DFT results

Task: estimate the r2SCAN meta-GGA result for InGaZnO4 (R3m) with Ce on 11.1% of the In sites (1.4×10²¹ cm⁻³) (crystal with Ga and Zn in separate layers, periodic array of neutral dopants, at the undoped r2SCAN lattice, site symmetry m) (remark: not checked against measurements; the cell's shape limits the site symmetry).
Answer: mean nearest-neighbor distance of Ce 2.329 Å, shortest nearest-neighbor distance of Ce 2.325 Å, longest nearest-neighbor distance of Ce 2.332 Å, displacement of Ce from the lattice site 0.06 Å and mean nearest-neighbor distance of the replaced atom in the undoped host 2.188 Å

Q: What does PBEsol ΔSCF on r²SCAN+rVV10 geometries give for a C atom (in C2H6FSi; bonded to 3 H and Si) of reacted SiMe3F (split into C2H6FSi (on Mo) and CH3 (on Mo)) on clean Mo(110) (coverage 0.89 per nm²) (remark: not checked against measurements; other products may be lower)?
A: The core-level C 1s binding-energy shift (relative to C bonded to 3 H and Si in gaseous SiMe3F, after adding the adsorbate-free surface's work function) is -1.11 eV.

Q: What does r²SCAN molecular dynamics give for a recoiling P atom in InP [F-43m] (bonded to 4 In, 144-atom cell at 0 K, kicked about 3° off [110], 33° from pointing at a bonded neighbour, on a line that passes 0.2 Å from the P atom 4.2 Å ahead, one trajectory after a recoil of 17.2 eV)?
A: The distance of the struck atom from its site (at 38.76 fs) is 2.82 Å, the distance of the struck atom from its site (at 57.2 fs) is 3.86 Å, the distance of the struck atom from its site (at 86.97 fs) is 5.23 Å, the distance of the struck atom from its site (at 131.93 fs) is 6.08 Å, the distance of the struck atom from its site (at 194.4 fs) is 6.72 Å and the distance of the struck atom from its site (at 293.54 fs) is 6.70 Å.

Q: What does B3LYP-D4/C-PCM give for the first transition state in the aqueous cleavage of the B-N bond of B(NH2)2-NHB(NH2)2 (a cluster model of boron nitride) by F⁻ (3 further explicit waters, etchant at 1 mol/L, associative path; at this point: B-F forms)?
A: The B-N distance (bond to the leaving group) is 1.465 Å, the magnitude of the imaginary frequency is 228 cm-1, the B-F distance (forming bond) is 1.985 Å and the angle between the forming bond and the bond to the leaving group is 101 degrees.

Q: What does r2SCAN meta-GGA give for an O atom (bonded to 1 In, 1 Ga and 2 Zn at 1.87 to 2.28 Å) in amorphous In-Ga-Zn-O (In:Ga:Zn = 1:1:4) (defect-free, quenched sample 6) (remark: such values missed their lab check; a learned potential made the glass)?
A: The quadrupole coupling C_Q of ¹⁷O is 1.54 MHz and the field-gradient asymmetry η is 0.62.

Q: What does ωB97M-V//r²SCAN+rVV10 give for the reaction Hf(dmae)* + F* + Hdmae(g) → Hf(dmae)2* + HF(g) (dmae = 2-dimethylaminoethoxide) at a top Hf atom (originally bonded to 6 F; already out on the surface, 6.3 Å from its lattice site) on fluorinated monoclinic HfO₂(1̄11) surface at a F coverage of 18.3 nm⁻² (in a rebuilt form of the surface, 1.31 nm² cell) (remark: not checked against measurements; includes a rearrangement of the surface; the last uptake includes an O atom's return to its site; the surface has many rebuilt forms, and lower ones may exist; the surface is metastable, as it has a lower form)?
A: The reaction energy of the ligand's uptake is -0.98 eV.

Q: What does r2SCAN meta-GGA give for a Zn atom (bonded to 4 O; 3.49 Å from the defect) at interstitial H (charge -1; as H on metal; nearest metals Zn at 1.6 Å, In at 1.9 Å, In at 2.3 Å, Zn at 3.0 Å and Zn at 3.5 Å) in amorphous In-Ga-Zn-O (In:Ga:Zn = 3:1:1) (remark: not checked against measurements; a learned potential made the glass; usually not the lowest form at this charge; without the cell's charged background, about 0.2 eV higher per unit of positive charge; with the core hole its sign may differ)?
A: The initial-state Zn 1s binding-energy shift (relative to its element's mean in the defect-free film) is 0.11 eV and the initial-state Zn 1s binding-energy shift (relative to the same atom without the defect) is 0.01 eV.

Task: estimate the r2SCAN meta-GGA result for (0001) cleavage with Ag replacing Ru atoms at the fracture plane in hexagonal Ru [P6₃/mmc] (3.95 Ag per nm² or 1 per 4 primitive cells of the plane, neutral cell, cut between atomic planes 2.13 Å apart).
Answer: traction (at a rigid opening of 0.25 Å) 27.8 GPa, traction (at a rigid opening of 0.45 Å) 33.2 GPa, traction (at a rigid opening of 0.53 Å) 33.5 GPa, traction (at a rigid opening of 0.65 Å) 32.8 GPa, traction (at a rigid opening of 0.9 Å) 28.7 GPa and traction (at a rigid opening of 1.4 Å) 17.8 GPa

Task: estimate the HSE06 hybrid DFT result for interstitial O in amorphous InGaZnO4 (at a site where it rests at charge 0 as a peroxide ion, with O bonded to Ga at 2.04 Å, Zn at 2.16 Å, In at 2.27 Å, and O bonded to Ga at 2.06 Å, Ga at 2.15 Å, In at 2.42 Å) (remark: a learned potential made the glass; not checked against measurements, and a related check on crystals missed; a single hole may be bound too weakly; one site in one model; includes a lasting rearrangement of the glass; a lower form of another sort isn't counted).
Answer: transition level below conduction band (-1/-2) 1.46 eV and transition level above valence band (-1/-2) 1.12 eV

Q: What does r²SCAN on HSE06 geometries give for a missing O atom next to Li incorporated on the Ga sublattice in β-Ga₂O₃ (charge +2, spin 1, on the Ga site with 4 O at a mean 1.84 Å and the O site with 3 Ga at a mean 1.91 Å, about Cs symmetry, nucleus: Ga with 4 O at 1.82 to 1.86 Å, 3.3 Å from the atom with the most spin) (remark: the isotropic part lacks core polarization; in a test radical the isotropic part was over 25% off the all-electron value)?
A: The isotropic ⁶⁹Ga hyperfine coupling a is -27.1 MHz and the axial ⁶⁹Ga hyperfine coupling b (A∥ = a + 2b) is 0.58 MHz.

Q: What does r²SCAN on HSE06 geometries give for Tc incorporated on the Si sublattice in beta-Si₃N₄ [P6₃/m] (charge -2, spin 1/2, about C1 symmetry, nucleus: Si with 4 N at 1.65 to 1.78 Å, 2.6 Å from the atom with the most spin)?
A: The net spin on the atom (in its Voronoi cell) is -0.009 electrons.

Task: estimate the PBE0-D3(BJ) on r²SCAN+rVV10 geometries result for the reaction Si-Si + HCl → Si-Cl + H-Si of one molecule with one Si-Si bond in a-SiOₓ (x = 1.75, Si₄₀O₇₀ model) (at one 2.35 Å bond picked for a low transition state, with the attacked Si bonded to 3 O and 1 Si, and the leaving Si to 3 O and 1 Si at angles of 105°, 112° and 116° to the bond) (remark: the glass is a bond-switching model).
Answer: calculated gap of the cell at Γ (before the molecule comes) 6.75 eV, calculated gap of the cell at Γ (with the molecule beside it, before it reacts) 6.75 eV, calculated gap of the cell at Γ (at the transition state) 6.53 eV and calculated gap of the cell at Γ (in the product) 6.71 eV

Q: What does r²SCAN+rVV10 on rev-vdW-DF2 geometries give for an ordered monolayer of the sulfonic acid C4H10O3S (R-SO3H → RSO3* + ½ H2, R = butyl) on bare Ni(111) (remark: not checked against measurements; a small difference, which magnifies errors)?
A: The reaction energy per added molecule (on going from 3.21 to 3.85 per nm², negative if favourable) is -1.4 eV and the reaction energy per added molecule (on going from 3.85 to 4.81 per nm², negative if favourable) is -2.0 eV.

Q: What does r2SCAN meta-GGA give for vacancy-assisted Pt migration in cubic intermetallic Mo₃Al [Pm3̄n] (on Mo's site, paired with a vacancy of Mo)?
A: The Bader charge of Pt (in the lowest state) is -1.83 e, the magnetic moment of Pt (in the lowest state) is 0 μB, the relaxation volume (in the lowest state) is -5.0 Å³, the shortest Pt-Al distance (in the lowest state) is 2.61 Å and the shortest Pt-Mo distance (in the lowest state) is 2.64 Å.

Task: estimate the r²SCAN+rVV10 result for a Ge3≡Ge• dangling bond near the GeO₂/Ge(001) interface (1.5 Å into the Ge from interface 2, total charge 0, reaction: Ge• + HCl → Ge-Cl + H) (remark: one path at one site in one model; the released atom ends up bonded, not free; an end point may not be fully relaxed; the path dips below its start; the reactants have a lower arrangement; not checked against measurements).
Answer: energy of the initial state relative to the neutral dangling bond alone and HCl in the gas 0.78 eV

Q: What does HSE06 on r²SCAN geometries give for an O atom (bonded to 2 In and 1 Zn; to 2 In and 2 Zn without the defect; 2.51 Å from the defect) at an O vacancy holding two H (charge +2; as one H on metal and a hydroxyl; the missing O was bonded to 2 In and 2 Zn; nearest metals Zn at 1.8 Å, In at 2.4 Å, In at 2.4 Å, Zn at 2.8 Å and Zn at 3.6 Å) in amorphous In-Zn mixed oxide with a molar In-to-Zn ratio of 1:5 (remark: such values missed their lab check; a learned potential made the glass)?
A: The quadrupole coupling C_Q of ¹⁷O is 5.75 MHz.